DFT results

[PBEsol] Ba1 Pt5 Si1 (space group P4/mmm): bulk elastic modulus = 157 GPa
[r2SCAN] Bi1 O6 Sr1 Ti2 (space group Fm-3m): reflectance contrast between polarisations at 633 nm = 0 points, CIELAB a* − b* = 26
[optB86b-vdW] half-Heusler TiIrSb: total magnetic moment per atom = 0.00 μB/atom
[r2SCAN] CaAg3 (space group P63/mmc): formation energy per atom = -0.17 eV/atom